Calculated properties

r²SCAN predicts that O-site N neighboring O-site C (N_{O}–C_{O}) in monoclinic HfO2 (q = +1, 3-fold coordinated O site, host O–Hf bond lengths 2.04–2.14 Å) (remark: such values missed their lab check, which had only other elements; the frozen core may make Hf's shifts 10 to 20% too large) has a defect-induced change in the 4f binding energy of one hafnium atom 2.0 Å from the center of the defect (initial-state model, relative to the perfect crystal) of -0.11 eV, a defect-induced change in the 4f binding energy of one hafnium atom 2.6 Å from the center of the defect (initial-state model, relative to the perfect crystal) of 0.25 eV, a defect-induced change in the 4f binding energy of one hafnium atom 2.7 Å from the center of the defect (initial-state model, relative to the perfect crystal) of 0.42 eV, a defect-induced change in the 4f binding energy of one hafnium atom 3.1 Å from the center of the defect (initial-state model, relative to the perfect crystal) of 0.26 eV and a defect-induced change in the 4f binding energy of one hafnium atom 3.6 Å from the center of the defect (initial-state model, relative to the perfect crystal) of 0.48 eV.